DFT results

According to SevenNet-0 (machine-learned potential), the point defect N_{O} (next to 2 P) in cubic zirconium diphosphate (space group Pa-3, #205) (1 in 28) has a substitution energy of 4.32 eV.
According to SCC-DFTB (tight binding), the silicon-II(001) surface (9.8 Å film) has a density of states N(E) averaged over approximately E_F ± 0.2 eV of 0.435 states/eV per atom.
According to PBE, the point defect V_{Mg}^× in chalcopyrite magnesium silicon phosphide (32-atom cell) has a mean outward NN displacement Δr around the defect of -0.053 angstrom and a maximum displacement of a host atom from its unrelaxed position of 0.083 angstrom.
At the rev-vdW-DF2 level, the monoclinic BaGa8Sc(010) surface (space group C2/m, #12) (4.6 Å film) shows a theoretical band-gap energy of 0.00 eV.
At the HSE06+D3(BJ) level, rhombohedral Al2AsP (space group R3m, #160) shows a theoretical band-gap energy of 2.12 eV.
According to LDA, Mn substituting for Bi (site 3 of 3) in Bi3SbSe2Te4 (space group Cm) (1 in 9) has a maximum local spin moment of 4.185 Bohr magnetons.
According to LDA, the point defect Ge_{Si}^× in rhombohedral Ge3N8Si3 (space group R3, #146) (28-atom cell) has a theoretical maximum bandgap in the neighbourhood of the Fermi energy of 3.015 eV and a theoretical E_LUMO − E_HOMO of 3.015 eV.
According to PBE, the CuAu-type NiPt(110) surface (15.4 Å film) has a γ_surf of 2.02 J/m^2.
At the PBEsol level, the orthorhombic TaTi(010) surface (space group Cmmm, #65) (9.3 Å film) shows a density of states N(E) averaged over approximately E_F ± 0.2 eV of 1.897 states/eV per atom.
At the PBE level, a neutral Sn vacancy in Ag6AlSn (space group Pmm2) (32-atom cell) shows a density of states N(E) averaged over approximately E_F ± 0.4 eV of 0.323 states/eV per atom.
At the GFN1-xTB (tight binding) level, hexagonal MoNbS2Se2 (space group P-6m2, #187) shows a density of states N(E) averaged over approximately E_F ± 0.4 eV of 0.535 states/eV per atom.
According to PBEsol, a neutral N vacancy (next to 3 Ta and 3 W) in TaWMoN3 (space group P3m1) (24-atom cell) has a density of states N(E) averaged over approximately E_F ± 0.4 eV of 0.438 states/eV per atom.